Task: estimate the r2SCAN+rVV10 result for a (110) superlattice of perovskite SrTiO3 and BaTiO3 (1 and 3 cation planes in turn, stress-free, space group Pm, pseudocubic axes a ≤ b) (remark: this method missed its lab check; the cell is polar, so this may be a frozen ferroelectric's response; omits the quantum motion that keeps real SrTiO3 non-polar).
Answer: soft-mode frequency along the a axis 166 cm^-1, frequency of the b-polarised soft phonon 166 cm^-1, c-axis soft-mode frequency 154 cm^-1, relative weight of the soft mode in the phonon part of the permittivity (E ∥ a) 0.22, fraction of the b-axis ionic permittivity due to the soft mode 0.22 and soft-mode dielectric strength normalised to the sum over all polar phonons (E ∥ c) 0.57

Task: estimate the r2SCAN on r2SCAN+rVV10 geometries result for a C atom (in C6H7; bonded to 3 C, and to Ru of the surface) of reacted Pt(MeCp)Me3 (split into C2H6Pt (on Ru), C6H7 (on Ru) and CH3 (on Ru)) on pristine ruthenium (0001) substrate (adsorbed at an areal density of 0.99/nm²) (remark: other products may be lower).
Answer: initial-state Bader charge of C (no core hole) -0.10 e, QTAIM charge of C in the presence of the core hole, including the hole's charge -1.16 e and change in adsorbate Bader electron population from the ground state to the core-hole state (overestimates electron transfer) 0.89

Q: What does r2SCAN give for a free-standing 0.74 nm thick (111) film of NiAl [Pm-3m] (9 atomic layers, both faces Al-terminated, with 7.1 Cl atoms/nm² adsorbed in an ordered layer on the top face) (remark: this method missed its lab check on elements' work functions)?
A: The average work function of the top and bottom surfaces is 5.24 eV.

Task: estimate the B3LYP-D4/C-PCM result for the intermediate in the aqueous oxidation of the Si-H bond of SiH2(GeH3)-H (a cluster model of SiGe) by peracetic acid (3 further explicit waters, etchant at 1 mol/L, multistep oxidation; at this point: adduct).
Answer: Si–H_LG distance (LG: leaving group) 1.492 Å, Si–O distance to the incoming group 1.980 Å and ∠(new ligand–central atom–leaving group) 79 °

Q: What does ωB97M-V//ωB97X-D3(BJ) give for the gas-phase dissociation WMe⁺ → W + CH3⁺ (remark: not checked against measurements; a ground state's spin is unsure)?
A: The ΔE_diss(0 K) is 5.15 eV.

Q: What does r2SCAN+rVV10//rev-vdW-DF2 give for Ir3Si5 [No. 14]?
A: The enthalpy of formation at 298 K (harmonic approximation) is -0.658 eV atom⁻¹.

Q: What does PBEsol give for HfO2 in the orthorhombic Pbcn structure with 12.5% Bi on the cation sublattice and 3.12% charge-compensating vacancies on the O sublattice (fully relaxed Hf28Bi4O62 supercell, one special quasi-random structure) (remark: not checked against measurements)?
A: The energy difference from the polar Pca2_1 phase, E − E(Pca2_1) is 34.8 meV per formula unit.

Task: estimate the LDA on r2SCAN+rVV10 geometries result for a slab model of the tetragonal Hf0.5Zr0.5O2 (100) surface (P42/nmc, free-standing, 8 cation layers) (indexing basis (a, b, c) = (3.6, 3.6, 5.2) Å, interleaved Hf and Zr planes, ε_∥ = -3% (biaxial), both faces bare) (remark: not checked against measurements).
Answer: E_rel of the parent bulk at equal strain (ref. unstrained bulk m-phase, P21/c) 97.5 meV per cation

Q: What does PBEsol give for a gold film strained to the in-plane lattice constant of bare TiN(100) (remark: the same calculation in r2SCAN+rVV10 missed its lab check on wetting)?
A: The per-atom energy of deposited monolayer 1 relative to the unstrained bulk metal (negative if the film wets the substrate) is 0.59 eV, the first-monolayer wetting energy per unit area relative to the bulk metal (negative = wetting) is 1.05 J/m2 and the monolayer binding energy per adatom, relative to atoms in vacuum, for the first ML (> 0 if bound) is 3.15 eV.

Task: estimate the r2SCAN-D4/SMD//B3LYP-D4 result for the cleavage of the Si–O bond by HF in water for the Si(OH)3-OGe(OH)3 cluster model of oxidized SiGe (microsolvated by 3 extra waters, 1 mol/L etchant, associative route) (remark: this method missed its lab check).
Answer: largest free energy barrier at 25 °C measured from the reactants or any preceding minimum 41.4 kJ/mol and log₁₀(k_TST/s⁻¹) per bond (25 °C, [etchant] = 1 M) 5.5

Task: estimate the RPBE result for the H_i-Nb_Mo complex in molybdenite (MoS2) [No. 194] (2H phase, experimental lattice parameters, 0 charge state, Cs symmetry) (remark: the structure may be metastable in r2SCAN).
Answer: H–S bond length at the defect 1.367 Å

Q: What does harmonic transition-state theory on rev-vdW-DF2 give for the dissociation of adsorbed CHC(O)O into adsorbed CHCO and O on Cu(111) (remark: this method missed its lab check on barriers)?
A: The base-10 logarithm of the forward reaction rate constant in s⁻¹ at 200 °C is 9.0, the base-10 logarithm of the forward reaction rate constant in s⁻¹ at 300 °C is 9.7, the base-10 logarithm of the forward reaction rate constant in s⁻¹ at 400 °C is 10.2 and the log10 k_b (s⁻¹ per site, unit coverages) at 300 °C is 9.1.

Q: What does r2SCAN give for a Zn atom (with a share of the trapped electrons; neighbours O at 1.96, 1.99 and 2.11 Å; nearest metal Ga at 2.46 Å; 3.58 Å from the defect) at interstitial H (charge -1; as a hydroxyl; nearest metals In at 2.6 Å, Zn at 2.6 Å, Ga at 2.7 Å, In at 2.7 Å and In at 2.7 Å) in amorphous-phase InGaZnO4 (remark: a learned potential made the glass; metals trap two of the electrons, and in HSE06 such forms are almost never as stable as charge +1)?
A: The change in atomic-sphere s occupancy Δn_s (same atom, with the defect minus without) is 0.05.

Q: What does ωB97M-V//ωB97X-D3(BJ) give for the fragmentation of gas-phase YCl3(PH3)⁺ to PH3⁺ and neutral YCl3 (remark: not checked against measurements)?
A: The ΔE_diss(0 K) is 0.89 eV.

Q: What does HISS give for amorphous gallium zinc oxide (1:1 Ga:Zn) with one O replaced by N (O site originally coordinated by two Ga at 1.92 and 1.96 Å and two Zn at 2.00 and 2.21 Å) (remark: a learned potential made the glass; not checked against measurements, and a related check on crystals missed; one site in one model)?
A: The (−/+) thermodynamic transition level below the conduction band edge is 2.27 eV and the (−/+) thermodynamic transition level above the valence band edge is 1.59 eV.

Task: estimate the rev-vdW-DF2 result for C in place of one Si atom in the top plane of the Co/Si-terminated CoSi(100) surface (remark: this method missed its lab check on pure metals; the clean slab may be magnetic).
Answer: E_sub (C from CH4(g) − 2 H2(g), Si to Si(s)) 3.52 eV

Q: What does HSE06 give for H_i in a-In-Ga-O (In:Ga = 1:5) (site-averaged) (remark: a learned potential made the glass; not checked against measurements; leaves out levels buried in the valence band, so may be too shallow; some of its traps are shallow in r2SCAN, and may ionise in a larger cell)?
A: The filled Kohn-Sham defect level relative to the conduction band minimum (charge -1, as a hydroxyl beside two trapped electrons) is -1.62 eV.

Q: What does rev-vdW-DF2 give for the reaction SiHI2* → SiHI* + I* on Si-terminated ZrSi2(021) (axes c < a < b) (remark: this method missed its lab check)?
A: The activation energy (E_a) relative to the adsorbed reactant state is 0.02 eV.

Task: estimate the HSE06 ΔSCF result for a Zn atom (bonded to 4 O at 1.91 to 2.21 Å; 3.9 Å from the defect's centre; 1.8 Å into the amorphous InGaZnO4 from the interface) at an O vacancy with added 2 H (charge +4; 1.8 Å into the amorphous InGaZnO4 from the interface) in a stack of amorphous Al2O3 on an amorphous InGaZnO4 substrate (remark: atoms' shifts narrowly missed their lab check; one small model of the interface; includes a wider rearrangement of the stack; atoms move off their sites; the passivant doesn't stay bonded at the defect; the defect has rebonded away from its first site).
Answer: ΔE_B(Zn 2p) relative to the same atom in the defect-free system 0.92 eV

Task: estimate the ωB97M-V//ωB97X-D3(BJ) result for gaseous SnCl2Br2 (name: dibromodichlorotin).
Answer: bromine 4p content of the orbital vacated by vertical electron removal 99 % and RMS radius of the vertically ionized orbital 2.3 Å

Q: What does transition-state theory on r2SCAN+rVV10 give for one CO molecule in hydrogenated a-Si containing 10 atomic percent hydrogen (represented by H12Si108) (at the bottleneck of one cell, 16-membered Si ring, centered 1.37 Å from the nearest atom of the unperturbed glass, shortest contact C–H 1.89 Å) (remark: not checked against measurements; a learned potential made the glass; for the intact gas, which may also react with the glass; uncertain by an order of magnitude or more; a real film may be far more permeable)?
A: The log10 P at 25 °C for that cell (dilute-gas permeability P in mol/(m·s·Pa)) is -41.9, the log10 P at 200 °C for that cell (dilute-gas permeability P in mol/(m·s·Pa)) is -32.1 and the log10 P at 400 °C for that cell (dilute-gas permeability P in mol/(m·s·Pa)) is -27.1.

Task: estimate the PBEsol result for polar orthorhombic (Pca21) ZrO2 with Sc on 6.25% of the cation sites and compensating vacancies on 1.56% of the O sites ((111) film, +3% biaxial strain, one Zr30Sc2O63 SQS, lowest-barrier unconstrained switching path found, 32 f.u.) (remark: not checked against measurements; the polar phase is strongly distorted; its saddle is one of uniform reversal).
Answer: polarization reversal barrier 12.5 meV per formula unit

Task: estimate the r2SCAN ΔSCF result for the F_i-S_O complex in alpha-quartz SiO2 (charge +1, atom: F with 1 S at 1.63 Å, part of the defect) (remark: such values missed their lab check, which had only other elements; less sure, as charge may have moved towards the hole).
Answer: F 1s core-level shift with respect to F_O in the +1 charge state -2.24 eV and final-state relaxation contribution to the F 1s BE shift (reference: F on the O sublattice at charge +1) -1.04 eV

Q: What does r2SCAN with HSE06 band edges give for a B_i center in zinc-blende SiC (dopant-favourable growth limit, μ_B − μ_B(elemental) = -0.03 eV) (remark: a lower state may be missing; not checked against measurements)?
A: The defect formation energy of the +2 charge state for E_F at the valence band edge is 2.50 eV, the defect formation energy of the +1 charge state for E_F at the valence band edge is 4.19 eV and the defect formation energy of the -1 charge state for E_F at the valence band edge is 9.24 eV.

Q: What does ωB97M-V//ωB97X-D3(BJ) give for the gas-phase dissociative electron attachment e⁻ + InCl2I → InClI + Cl⁻ (remark: not checked against measurements)?
A: The thermochemical threshold E_th(0 K) is 0.07 eV.

Q: What does DD-PBE0 on HSE06 geometries give for Te on Si's site next to a vacancy of Si in diamond cubic Si [Fd-3m] (charge -1, spin 1/2, about Cs symmetry, nucleus: Si with 4 Si at 2.36 to 2.39 Å, 4.05 Å from the atom with the most spin, mean of 2 alike) (remark: the isotropic part lacks core polarization)?
A: The isotropic hyperfine interaction with the ²⁹Si nucleus is -22.0 MHz and the ²⁹Si anisotropic hyperfine parameter b (with A∥ = a + 2b) is -3.83 MHz.

Q: What does rev-vdW-DF2 on r2SCAN+rVV10 geometries give for one Ta atom on free-standing pristine monolayer 1T-TiS2 (remark: not checked against measurements; a lower state that displaces an atom of the sheet isn't counted)?
A: The energy barrier for passing through the monolayer from its lowest-energy site is 1.66 eV.

Task: estimate the r2SCAN+rVV10 result for trichloro(cyclopentadienyl)hafnium adsorbed on non-crystalline TiO2 with 4.1 surface OH groups per square nanometer (1.46 nm² of surface per supercell) (remark: one patch of a glass that a learned potential made).
Answer: Δμ_z of the cell on adsorption, with z along the outward normal and positive meaning positive end outward 0.08 e Å, zero-point correction to the adsorption energy, ΔE_ZPE 0.07 eV and entropy change on adsorption (harmonic approximation, 250 °C, 1 bar) -217 J/(mol K)

Task: estimate the PBE0-D3(BJ)//ωB97X-D3(BJ) result for the gas-phase dissociative ionization e⁻ + 4-CF3C6H4NH2 → C7H6F2N⁺ (SMILES Nc1ccc([C](F)F)cc1) + F + 2 e⁻ (parent molecule: 4-(trifluoromethyl)aniline).
Answer: thermochemical threshold E_th(0 K) 10.90 eV

Q: What does r2SCAN+rVV10 give for m-phase ZrO2 (P21/c) with a germanium content of 6.25% of all cations (film constrained in plane to the (001) net of the polar phase, biaxially strained by -2%, own lowest-energy orientation, alloy modeled by one Zr30Ge2O64 SQS)?
A: The mass per unit volume is 5.945 g/cm^3 and the effective frequency of the polar phonons is 359 cm^-1.

Task: estimate the r2SCAN+rVV10//rev-vdW-DF2 result for cyclopentadienyl adsorbates on the Al/Rh-terminated RhAl(110) surface (slab area 1.77 × 10⁻¹⁴ cm² per cell) (remark: not checked against measurements; a forced packing, past saturation).
Answer: mean formation energy per adsorbate at 4.5 per nm², against CH4(g) and H2(g) 6.32 eV

Task: estimate the r2SCAN result for a Ga atom (with a share of the trapped electrons; neighbours O at 1.88, 1.95 and 1.98 Å; nearest metal In at 2.60 Å; 2.37 Å from the defect) at interstitial H (charge -1; as a hydroxyl; nearest metals Ga at 2.4 Å, In at 2.7 Å, In at 2.8 Å, In at 2.8 Å and In at 3.2 Å) in a-In-Ga-O (cation ratio In:Ga = 2:1) (remark: not checked against measurements; a learned potential made the glass; it may ionize in a larger cell; metals trap two of the electrons, and in HSE06 such forms are almost never as stable as charge +1; without the cell's charged background, about 0.2 eV higher per unit of positive charge; with the core hole its sign may differ).
Answer: initial-state Ga 1s core-level binding energy shift relative to the Ga average in the defect-free film 0.32 eV and change in the atom's initial-state Ga 1s binding energy on introducing the defect 0.44 eV